First-principles data

wurtzite ZnO, Li$_{Zn}$–Li$_{Zn}$, charge -1, spin 1/2, about C1 symmetry, nucleus: Zn with 4 O at 1.94 to 1.99 Å, 1.99 Å from the atom with the most spin by PBEsol on HSE06 geometries => quadrupole coupling eQVzz/h of ⁶⁷Zn 3.43 MHz, net spin on the atom (in its Voronoi cell) 0.019 electrons